First-principles data

| formula | symmetry | system | theory | calculated E$_{gap}$ [eV] |
|---|---|---|---|---|
| Fe2InGa3Se8 | C2 | spins ferromagnetic | PBEsol | 0.0 |
| CrFe3 | P-6m2 | - | BLYP | 0.0 |
| AsIn$_{2}$AlO$_{6}$ | R3 | - | HSE06 | 3.3 |
| ZnBH$_{5}$ | C2/c | - | HSE06 | 3.8 |